Calculated properties

ωB97X-D3(BJ) run on transition state for the gas-phase ligand-exchange reaction TiF₄ + SiH₂I₂ → TiF₃I + SiH₂FI, on the singlet potential energy surface finished: unsigned imaginary frequency νi = 139 cm-1, overall charge on the first reactant's atoms by Hirshfeld (stockholder) partitioning = -0.11 e
r2SCAN + T-matrix and Boltzmann transport run on cubic boron phosphide, H interstitial defect (Hᵢ), 1×10²⁰ cm⁻³ of defects in the +1 charge state, neglecting phonon-carrier scattering (remark: this method missed its lab check on dopants that give free carriers; rough, as an atom is too loosely held to be harmonic; its structure depends on the supercell's size) finished: lattice thermal conductivity at 300 K with defect scattering from force-constant changes only (defect mass neglected) = 217 W/(m K)
PBEsol ΔSCF on r2SCAN+rVV10 geometries run on hydroxylated monoclinic HfO2(-111), with 2.3 terminal OH and 2.3 bridging OH per nm², C atom (bonded to H and 3 F) of intact adsorbed CHF3, coverage 0.76 per nm² (remark: its lab check passed, but had no case like this; less sure, as electrons probably drifted into a level that the hole pulls down) finished: carbon 1s ionisation energy referred to the adsorbate-free surface's vacuum level after calibration against a single measured line = 297.37 eV
HSE06 run on yttrium–titanium co-doped tetragonal Hf₀.₅Zr₀.₅O₂ (P42/nmc), on 6.25% and 3.12% of cation sites respectively, with 1.56% of O sites vacant as compensation, σ = 0, single SQS configuration, Zr₁₅Hf₁₄Y₂TiO₆₃ (remark: not checked against measurements) finished: theoretical band gap Eg (counting any defect levels) = 5.4 eV
HSE06-D3(BJ)//r2SCAN+rVV10 run on a-SiO₂ (4.1 OH/nm²), reaction [C4H9O3P]H* + HfCl4 → [C4H9O3P]HfCl3* + HCl at a full inhibitor layer of butylphosphonic acid (bound by BuPO3H2 + OH* → PC4H10O3* + H2O; 3.4 per nm²), less one molecule per cell,, surface cell area 1.45 nm² (remark: not checked against measurements; from a constrained structure, not a true saddle; one patch of a glass that a learned potential made; the constraint may raise the top; the products lie above the transition state; the slab has a lower form) finished: ΔE‡ relative to the separated reactants = -1.85 eV
ωB97M-V//ωB97X-D3(BJ) run on the gas-phase dissociation AlMe2(acac)⁺ → AlMe(acac) + CH3⁺, acac: acetylacetonato (remark: not checked against measurements) finished: reaction energy for dissociation at 0 K = 5.59 eV
HSE06 run on stack of SiO2 on the polar faces of 4H-SiC (model 3), interface 2, the C face, (000-1), of 4H-SiC against SiO2 (remark: one small model of the interface; this method missed its lab check) finished: valence band offset (VBM of 4H-SiC less that of amorphous SiO2) = 2.64 eV, conduction band offset (CBM of amorphous SiO2 less that of 4H-SiC) = 1.70 eV
r2SCAN-D4//ωB97X-D3(BJ) run on cleavage of the SiFBr₂–Cl bond in gas-phase SiFClBr₂ (remark: not checked against measurements) finished: BDE at 0 K = 4.56 eV
PBE0-D3(BJ) run on the gas-phase reaction Hf(NEt2)(OMe)3 → Hf(OMe)3 + NEt2 (remark: not checked against measurements) finished: reaction enthalpy for bond cleavage at 298 K = 354.3 kJ/mol, ΔS of reaction at T = 298 K and p = 1 bar = 213 J/(mol K)
r2SCAN+rVV10 run on H₂O on Cl-terminated Si₀.₅Ge₀.₅(100)-(2×1), with one Cl per dimer atom, molecularly adsorbed at 0.82 per nm² (remark: not checked against measurements; one random arrangement of the alloy) finished: adsorption energy, negative when adsorption is favourable = -0.53 eV
transition-state theory on rev-vdW-DF2//r2SCAN+rVV10 run on pristine Ru(0001), reaction SiH3(NiPr2) → SiH3* + NiPr2* (SiH3(NiPr2) = (diisopropylamino)silane) at a full inhibitor layer of butanethiol (bound by BuSH → C4H9S* + ½ H2; 5.7 per nm²), less one molecule per cell,, at a gas pressure of 10 Pa, in a 1.57 nm² simulation cell (remark: not checked against measurements; from a constrained structure, not a true saddle; the inhibitors move aside, over an unknown barrier; with estimated vibrations) finished: log10 of the rate constant from the adsorbed state in s⁻¹ at 250 °C = -13.5
ωB97M-V//ωB97X-D3(BJ) run on gaseous OsOCl, name: chlorooxoosmium (remark: not checked against measurements; a ground state's spin is unsure) finished: adiabatic ionization energy (AIE) = 9.41 eV
r2SCAN+rVV10 run on amorphous Si3N4 with 4.3 NH2 and 4.3 NH per nm², tetrakis(tert-butoxo)hafnium adsorbed on a full inhibitor layer of acetylacetone (enol) (bound by Hacac + NH2* → C5H7O2* + NH3; 3.4 per nm²), 1.16 nm² cell (remark: not checked against measurements; crowded by its periodic images; one patch of a glass that a learned potential made; the slab has a lower form) finished: molecular adsorption energy (negative if bound) = -1.01 eV
transition-state theory on optB88-vdW//r2SCAN+rVV10 run on pristine Cu(111), reaction Hf(NMe2)4 → Hf(NMe2)3* + NMe2* (Hf(NMe2)4 = tetrakis(dimethylamido)hafnium) at a full inhibitor layer of acetylacetone (enol) (bound by Hacac → C5H7O2* + ½ H2; 2.7 per nm²), less one molecule per cell,, at a gas pressure of 10 Pa, in a 1.48 nm² simulation cell (remark: not checked against measurements; the inhibitors move aside, over an unknown barrier; with estimated vibrations) finished: log10 of the rate constant from the adsorbed state in s⁻¹ at 250 °C = 1.4
a collision-limit estimate on r2SCAN-D4//PBE0-D3(BJ) run on gas-phase reaction AlCl(NH2)2 → Al(NH2)2 + Cl (remark: not checked against measurements) finished: upper limit of log10 k∞ (k∞ in s⁻¹) at 200 °C = -38.4, upper limit of log10 k∞ (k∞ in s⁻¹) at 300 °C = -28.8, upper limit of log10 k∞ (k∞ in s⁻¹) at 400 °C = -22.0
PBE0-D3(BJ) run on gaseous AlCl2(dmp), dmp: 3-dimethylaminopropyl finished: Al-Cl bond length (central atom to ligand) = 2.137 Å, Al-C bond length (central atom to ligand) = 1.965 Å, Al-N bond length (central atom to ligand) = 2.034 Å, IAO net atomic charge on the central aluminum atom = 0.97 e, Bader charge of the central Al atom = 2.39 e
r2SCAN+rVV10 run on perovskite modification of SrTiO₃, (001) film clamped to the lattice of BaSnO3, space group Ima2 (remark: not checked against measurements) finished: mean strontium–ligand distance = 2.749 Å, minimum bond length around Sr = 2.600 Å, Sr effective coordination number = 10.2, maximum atomic displacement of Sr relative to its ideal position = 0.26 Å, mean titanium–ligand distance = 1.894 Å, minimum bond length around Ti = 1.837 Å
transition-state theory on r2SCAN+rVV10 run on a-Ta₂O₅ (4.7 OH/nm²), tetrakis(dimethylamido)hafnium adsorbed on a full inhibitor layer of butanethiol (bound by BuSH + OH* → C4H9S* + H2O; 3.1 per nm²), surface cell area 1.27 nm² (remark: not checked against measurements; one patch of a glass that a learned potential made; the slab has a lower form; with estimated vibrations) finished: Arrhenius activation energy of molecular desorption at 250 °C = 1.28 eV, log10 of the prefactor of molecular desorption in s⁻¹ at 250 °C = 23.7, log10 k_des (k_des in s⁻¹) for desorption of the intact molecule at 150 °C = 8.5, log10 k_des (k_des in s⁻¹) for desorption of the intact molecule at 250 °C = 11.4
r2SCAN with semicore states run on amorphous InGaZnO_x (In/Ga/Zn molar ratio 4/2/3), O atom (bonded to 1 In and 3 Zn at 2.00 to 2.21 Å), pristine, quenched model 2 (remark: such values missed their lab check; a learned potential made the glass) finished: ¹⁷O quadrupole coupling constant (C_Q) = -3.22 MHz
PBEsol run on clean (2 × 1) Si(001) surface, band of the twist of SiH2 bonded to C and Si (mixed with the rock of CH3 bonded to Si; one mode per cell) at the reacting site after the step SiH3CH3(g) → SiH2CH3* + H* (at the two atoms of one dimer (bare Si and bare Si)), 2.4 nm² surface cell (remark: the product may have lower forms) finished: vibrational frequency in the harmonic approximation = 578 cm-1
r2SCAN run on additional Sn atom in F-doped silica glass (SiOF) with 7% F, charge: +1, configurational average over supercells (remark: the glass is a bond-switching model) finished: Bader charge of Sn at the migration saddle point = 0.90 e, net spin moment at the migration saddle point = 1 μ_B, distance between Sn and the closest neighboring atom in the activated state of migration = 2.42 Å, strain energy of the glass at the transition state of migration = 0.84 eV
ωB97M-V//ωB97X-D3(BJ) run on dissociative electron attachment to gas-phase RhF₃ yielding F⁻ and RhF₂ (remark: not checked against measurements) finished: thermodynamic energy threshold E_thr at 0 K = -0.94 eV
r2SCAN+rVV10 run on wurtzite GaN with Zn on 8.33% of the cation sites and Si on 8.33% of the cation sites, (0001) film at +2% biaxial strain, one quasi-random Ga40Zn4Si4N48 cell (remark: this method missed its lab check) finished: basal-plane high-frequency permittivity ε∞,11, 3 ∥ c = 5.52, ε∞ (E ∥ c) = 5.57
harmonic transition-state theory on r2SCAN+rVV10//rev-vdW-DF2 run on decomposition of SiF₂* to SiF* + F* over silicon-terminated C54 TiSi₂(111) with additional preadsorbed silicon (17.6 atoms/nm²), supercell area of 1.36 nm² (remark: the same calculation in rev-vdW-DF2 missed its lab check on clean surfaces' barriers; the surface itself rearranges; the layer rearranges into a lower form than its reference; the layer has a lower arrangement that the search missed; the barrier may be far too high, as the path may not begin at the reactant's lowest pose; the search may have missed a lower arrangement of the layer) finished: log10(kf/s⁻¹) at 200 °C = -3.7, log10(kf/s⁻¹) at 300 °C = -0.8, log10(kf/s⁻¹) at 400 °C = 1.2, base-10 logarithm of the per-site reverse rate constant in s⁻¹ at 300 °C and unit coverages = 1.2
CCSD(T)//ωB97X-D3(BJ) run on the gas-phase ion-pair formation e⁻ + InHCl → InH⁺ + Cl⁻ + e⁻ (remark: not checked against measurements) finished: thermodynamic energy threshold E_thr at 0 K = 7.13 eV
LC-ωPBE-D3(BJ)/SMD//B3LYP-D4 run on aqueous-phase H₂O₂ oxidation of the Ge-Ge bond in a Ge(GeH₃)(SiH₃)(OH)-GeH₃ cluster representing SiGe, stepwise oxidative pathway, 1 M etchant, 3 added explicit waters (remark: this method missed its lab check; ωB97M-V's barriers for Ge and SiGe are far above those from measured etch rates) finished: largest free energy barrier at 25 °C measured from the reactants or any preceding minimum = 172.0 kJ/mol, log10(k_Eyring/s⁻¹) per bond at 25 °C with 1 mol/L etchant = -17.3
CCSD(T)//ωB97X-D3(BJ) run on insertion reaction RhCl(CO)₂ + SiH₂ → Rh(SiH₂Cl)(CO)₂ in the gas phase (remark: the same calculation in ωB97M-V missed its lab check on transition metals' reaction enthalpies; the bond is only partly broken in the product) finished: ΔHr(T = 298 K) = -302.4 kJ/mol
r2SCAN ΔSCF run on amorphous InGaZnO_x (In/Ga/Zn molar ratio 2/1/2), O atom (neighbours Zn at 1.98 Å (which has 4 O), Zn at 2.03 Å (5 O), In at 2.15 Å (6 O), In at 2.23 Å (5 O); 2.99 Å from the defect) at interstitial H (charge -1; as H on metal; nearest metals Zn at 1.8 Å, In at 1.8 Å, Zn at 3.0 Å, Ga at 3.0 Å and In at 3.0 Å) (remark: not checked against measurements; a learned potential made the glass; usually not the lowest form at this charge; includes a lasting rearrangement of the glass; without the cell's charged background, about 0.2 eV higher per unit of positive charge) finished: O 1s binding energy relative to the average for oxygen in the defect-free film = -0.30 eV
ωB97M-V/SMD//B3LYP-D4 run on aqueous cleavage of the Hf-N bond of Hf(NH2)3-NHHf(NH2)3 (a cluster model of a nitrogen-rich nitride of Hf) by H2O2 (keeping its O-O bond), 3 additional explicit water molecules, 1 M etchant, alternative to the lowest pathway found, incoming group binds to the metal first (remark: this method missed its lab check; the metal has fewer neighbors than in many solids, so may react far more easily than its film; the metal may hold too few waters; ωB97M-V's barriers on metals are below measured ones; forms with a further bridge, which can be much lower, were left out) finished: largest free energy barrier at 25 °C measured from the reactants or any preceding minimum = 57.9 kJ/mol
RPBE//rev-vdW-DF2 run on Ir(CH₃C(O)CC(CH₃)O)(C₂H₄)₂ on Ir(211) (remark: the same calculation in rev-vdW-DF2 missed its lab check) finished: E_f (vs. Ir(s), CH₄(g), H₂O(g), H₂(g)) = 10.44 eV
LDA run on polar orthorhombic (Pca21) Hf0.5Zr0.5O2 with Ga on 12.5% of the cation sites and Ta on 12.5% of the cation sites, stress-free, one quasi-random Hf12Zr12Ga4Ta4O64 cell, uniform polarization reversal with oxygen crossing the cation planes, through Pbcm (remark: not checked against measurements) finished: polarization switching barrier = 126.9 meV per formula unit, ΔE(reversed − initial), same dopant site occupancy = 2.2 meV per formula unit, switched charge density along c divided by two (Ps) = 76.4 μC cm⁻²
PBE0-D3(BJ)/SMD//B3LYP-D4 run on Ge–Ge bond cleavage by water in the Ge cluster model Ge(GeH₃)₂F-GeH₃ in the aqueous phase, 3 additional explicit water molecules, pure water, direct pathway without an adduct (remark: this method missed its lab check) finished: ΔGRC relative to isolated reactants (T = 25 °C) = 20.3 kJ/mol, Gibbs energy of the transition state relative to the separated reactants (Ge-O forms, Ge-Ge breaks and H transfer, 25 °C) = 149.4 kJ/mol, G_rel of the product complex (25 °C, reference: infinitely separated reactants) = 24.2 kJ/mol